Simulation summary

diamond cubic silicon [Fd-3m], Pt_Si, charge +1, spin 1/2, about C3v symmetry, nucleus: Pt with 4 Si at 2.36 to 2.37 Å, part of the defect, 2.37 Å from the atom with the most spin
functional: r²SCAN on HSE06 geometries
remark: transition-metal guests' couplings missed their lab check; much of the isotropic part may be the PAW potential's error; the orbital term is left out, and may be large; in a test radical the isotropic part was over 25% off the all-electron value
average of the three principal values of the ¹⁹⁵Pt hyperfine tensor: -331 MHz